Crystal	Space group	System	Functional	Remark	Result
CrFe3Ir4(100)	I4/mmm, tetragonal	slab thickness = 9.3 Å	DFT-PBEsol	doubtful	magnetic moment per atom 0.8 Bohr magnetons per atom
IrRhCoCu(11-20)	P3m1, trigonal	slab thickness = 5.3 Å	optB88-vdW	-	magnetic moment per atom 0.7 Bohr magnetons per atom
Sc3Ir2In3	P-62m, hexagonal	neutral scandium on the iridium site, cell size N_atoms = 24	SCAN	-	density of states within about 0.4 eV of the Fermi energy 0.570 states/eV per atom
Lu2ZrO5	-	(001) film, about 11 Å thick (on the ordered crystal's own axes), with La for the outermost Lu	MS1	-	calculated E_gap 2.4 eV
ScZr4Ru5(110)	P4/mmm, tetragonal	slab thickness = 4.6 Å	vdW-DF-cx	doubtful	density of states within about 0.2 eV of the Fermi energy 0.799 states/eV per atom
Ba2EuTaO6	I4/m	F substituting for O (6-fold site), 1 in 18	DFT-r2SCAN	-	spin polarisation of the electronic states near the Fermi level 100 %; total spin moment m_s of the cell 19 μB
Mg2ScTi3S8	R-3m, rhombohedral	nitrogen-on-sulfur substitution (next to 1 Mg and 3 Ti), site fraction 1/16	SevenNet-l3i5 (machine-learned potential)	-	substitution energy 0.7 eV
NiCu(001)	I41/amd, tetragonal	slab thickness = 8.7 Å	DFT-PBEsol	-	density of states within about 0.2 eV of the Fermi energy 1.405 states/eV per atom; spin polarisation of the electronic states near the Fermi level -62.27 %; maximum site-projected spin moment 0.451 μB
Ti4NO(100)	I41md, tetragonal	slab thickness = 10.4 Å	DFT-HSE06	-	density of states within about 0.2 eV of the Fermi energy 0.507 states/eV per atom
RuCo3(10-10)	P-3m1, trigonal	slab thickness = 6.7 Å	DFT-PBEsol	-	magnetic moment per atom 1.2 Bohr magnetons per atom
Mg2Cd4SeTe5	Pmm2, orthorhombic	neutral missing cadmium atom (site 3 of 4), 24-atom supercell, referenced to the pure elements	DFT-PBEsol	-	formation enthalpy 3.0 eV
Ru2NiCu(110)	P4/mmm, tetragonal	slab thickness = 7.2 Å	DFT-HSE06	-	density of states within about 0.2 eV of the Fermi energy 1.073 states/eV per atom
Ga6AlN7	Cm, monoclinic	neutral missing nitrogen atom (site 5 of 7), 28-atom supercell, referenced to the pure elements	DFT-r2SCAN	-	formation enthalpy 4.1 eV
Mg2Rh2Zn	P4/mbm	-	DFT-PBEsol	-	Hill shear modulus 42.20 GPa; Young's modulus E in the Hill approximation 112.2 GPa; elastic stiffness c11 174.1 GPa; elastic stiffness c12 119.6 GPa; elastic stiffness c13 83.35 GPa; elastic stiffness c33 114.2 GPa
Lu2Ni2In	P4/mbm	(100) surface, 3.6 Å film	optPBE-vdW	doubtful: it includes the strain energy of another functional's geometry	surface energy 1.4 J/m²
silver aluminate(10-10)	P63/mmc, hexagonal	slab thickness = 10.0 Å	HISS	-	electron affinity (EA) 3.1 eV